Crystal  Symmetry  Case  Method  Remark  Result
MnPt5  Cmmm  (100) surface, 7.7 Å film  MGGAC  -  density of states within about 0.2 eV of the Fermi energy 0.868 states/eV per atom; spin polarization P close to the Fermi level 9.88 %; largest atomic spin magnetic moment 4.329 Bohr magnetons
ordered AgZnAl₀.₇₅Ga₀.₂₅Te₃  P1  -  r2SCAN+D4+SOC  doubtful: it includes the strain energy of another functional's geometry  mixing energy relative to AgZnGaTe₃ and AgZnAlTe₃ in the Cm structure 0.175 meV per atom
MnCu₂Ga  Fm-3m  -  PBEsol+SOC  -  density of states within about 0.2 eV of the Fermi energy 0.333 states/eV per atom; largest atomic spin magnetic moment 3.384 Bohr magnetons; maximum magnitude of the site-projected orbital moment 0.004 Bohr magnetons
Li₂CeN₂  P-3m1  (10-11) surface plane, d_slab = 5.4 Å  N12  -  electron affinity (EA) 1.88 eV
TiNi2Sn  Fm-3m  Sb substituting for Sn, 1 in 8  MACE-MPA-0 (machine-learned potential)  -  substitution energy E_sub 0.32 eV
HfZr₂SnSe₈  P-3m1  Ga incorporated on the Sn sublattice (Ga_Sn), 1/4 substitution  MACE-MPA-0 (machine-learned potential)  doubtful: it includes the strain energy of another functional's geometry  substitution energy E_sub 0.21 eV
ordered Sn₀.₁₂₅Ge₀.₂₅Si₀.₆₂₅  P3m1  neutral Ge interstitial (Geᵢ), 48-atom supercell  HSEsol  -  density of states within about 0.4 eV of the Fermi energy 0.179 states/eV per atom
ZrS (zirconium monosulfide)  P4/nmm  Sc incorporated on the Zr sublattice (Sc_Zr), 1/16 substitution  HSE06 hybrid DFT  -  density of states within about 0.4 eV of the Fermi energy 0.473 states/eV per atom
Co₂PtAl₃  -  (110) slab, ~8 Å thick, indexed on the ordered crystal's axes, outermost Al replaced by Si  GGA-PBEsol  -  average nearest-neighbor distance ⟨dNN⟩ 2.429 Å; thickness between the outermost atoms 5.893 Å; separation between a replacement atom and the closest atom in the rest of the thin film 2.382 Å
ordered ScAs₀.₅Sb₀.₅  P6₃/mmc  neutral As-on-Sb antisite (As_Sb), 32-atom supercell  HSE06 hybrid DFT  doubtful  density of states within about 0.4 eV of the Fermi energy 0.128 states/eV per atom
Ag2In2SeTe3  C2  Bi substituting for Te (site 1 of 2), 1 in 12  DFT-LDA  -  total magnetic moment per cell 0.965 Bohr magnetons; largest atomic spin magnetic moment 0.473 Bohr magnetons
SnSSe  F-43m  (001) surface plane, d_slab = 10.6 Å  WC  -  electron affinity (EA) 5.39 eV